Calculated properties

## O on Se's site beside O on Se's site across the layer in free-standing monolayer 2H-WSe2
r²SCAN+rVV10 results
most stable charge state for EF at midgap: 0.00 e

## SiH3Cl* dissociation into SiH2Cl* and H* on the Si-terminated (112) surface of tetragonal MoSi2 with 14.5 preadsorbed F atoms per nm², simulation cell of 1.24 nm² in the surface plane
rev-vdW-DF2 results
remark: not checked against measurements; the surface itself rearranges; the layer rearranges into a higher form than its reference, and a lower one may exist; the layer has a lower arrangement that the search missed; may include a further rebuilding of the surface
reaction energy for separately adsorbed reactants and products: 0.01 eV

## TiCpCl3 dechlorination (TiCpCl3* + AlCl3* → TiCpCl2* + AlCl4*) on the Al termination of γ-TiAl(110)
rev-vdW-DF2 results
remark: this method missed its lab check; DFT didn't follow the whole path; further bonds break past the saddle
Ea relative to separately adsorbed reactants: 0.18 eV

## amorphous Al2O3 with 7.2 OH/nm², reaction Mo(MeCp)(CO)2(NO) → Mo(MeCp)(CO)(NO)* + CO (Mo(MeCp)(CO)2(NO) = dicarbonyl(methylcyclopentadienyl)(nitrosyl)molybdenum) at a full inhibitor layer of aniline (bound by aniline + OH* → C6H6N* + H2O; 4.5 per nm²), less one molecule per cell,, surface cell area 1.11 nm², p = 10 Pa
transition-state theory on HSE06-D3(BJ)//r²SCAN+rVV10 results
remark: not checked against measurements; a higher saddle may lie on the way; from a constrained structure, not a true saddle; one patch of a glass that a learned potential made; the constraint may raise the top; the slab has a lower form; the true top may be higher; with estimated vibrations
log10 k_fwd (k_fwd in s⁻¹, adsorbed reactant) at 250 °C: -23.7

## aqueous conversion of [Si(C4H4O5)(OH)2(H2O)] (trigonal bipyramidal, singlet, ligand bound by 1 alcohol O and 1 carboxyl O, protonated at carboxyl O) to [Si(C4H4O5)(OH)2] (tetrahedral, singlet, ligand bound by 1 alcohol O and 1 carboxyl O, protonated at carboxyl O), balanced by liquid water; ligand, in any protonation state: L-malate
ωB97M-V/SMD//B3LYP-D4 with no outer waters results
remark: not checked against measurements
standard Gibbs energy difference (products − reactants) at 25 °C: -3.2 kJ/mol

## 2H-MoTe2 (P63/mmc) with Nb on 12.5% of the Mo sites (1.6×10²¹ cm⁻³), bulk layered crystal, periodic array of neutral dopants, at the undoped r2SCAN+rVV10 lattice, no spin-orbit coupling
TASK on r²SCAN+rVV10 geometries results
remark: not checked against measurements
Nb contribution to the conduction band minimum: 1.8 %
CB edge exchange splitting (minority spin minus majority spin): 0.009 eV

## clean molybdenum (110) surface, reaction [C6H17N2Si]* + MoO2(acac)2 → acac* + [C6H17N2Si]MoO2(acac)* (MoO2(acac)2 = bis(acetylacetonato)dioxomolybdenum) at a full inhibitor layer of bis(dimethylamino)dimethylsilane (bound by SiMe2(NMe2)2 → SiC6H17N2* + ½ H2; 2.0 per nm²), surface cell area 1.54 nm², p = 10 Pa
transition-state theory on rev-vdW-DF2//r²SCAN+rVV10 results
remark: not checked against measurements; from a constrained structure, not a true saddle; the adsorbed precursor is ionized, so this holds only at about one per cell; the final products' energy is unknown; with estimated vibrations
log10 of the net turnover frequency in s⁻¹ at 150 °C, neglecting competing reactions: -39.6
log10 of the net turnover frequency in s⁻¹ at 250 °C, neglecting competing reactions: -33.1
log10 of the net turnover frequency in s⁻¹ at 350 °C, neglecting competing reactions: -28.6

## Ru-substituted C54-TiSi2(111) (Si-terminated, one Si → Ru, site depth 4.4 Å), shortest axis a, longest axis c
rev-vdW-DF2 results
remark: this method missed its lab check on pure metals; the clean surface is partly reconstructed
E_sub (Ru replacing Si, solid Ru and Si as references): 1.10 eV

## amorphous SiO2 with 4.1 OH/nm², band of the Si-O stretch of OH bonded to Si (mixed with the bend of OH bonded to Si; the higher in wavenumber of 2 such; one mode per cell) at the reacting site after the step O-H* + SiMe3Cl → O-SiMe3* + HCl, lateral cell size 1.5 nm²
GGA-PBEsol results
remark: one small patch, and a learned potential made the glass; the product may have lower forms
average length of the stretching bonds: 1.603 Å

## ZnO (P63mc) at a doping level of 2.6×10²¹ cm⁻³ (6.25% substitution of Zn by Nb), periodic charge-neutral doping, pristine r2SCAN lattice constants, SOC not included
LAK on r²SCAN geometries results
remark: not checked against measurements
Nb contribution to the conduction band minimum: 2.3 %
CB edge exchange splitting (minority spin minus majority spin): 0.073 eV

## the reaction CH3CCHCCH3* → CH3CCHCCH2* + H* on Al/Sc-terminated Al3Sc(111)
harmonic transition-state theory on optB88-vdW//rev-vdW-DF2 results
remark: the same calculation in rev-vdW-DF2 missed its lab check on barriers
base-10 logarithm of the forward reaction rate constant in s⁻¹ at 200 °C: 4.0
base-10 logarithm of the forward reaction rate constant in s⁻¹ at 300 °C: 5.6
base-10 logarithm of the forward reaction rate constant in s⁻¹ at 400 °C: 6.6
log10 of the reverse rate coefficient in s⁻¹ per surface site at 300 °C, for unit coverages of the reacting species: 8.2

## gas-phase reaction Mo(N(CH3)2)4 → Mo(N(CH3)2)3 + N(CH3)2
a collision-limit estimate on CCSD(T)//PBE0-D3(BJ) with Lindemann falloff results
remark: not checked against measurements; the products need a change of spin
upper-limit log10 k (k in s⁻¹) at 300 °C with 100 Pa of N2 as bath gas: -6.4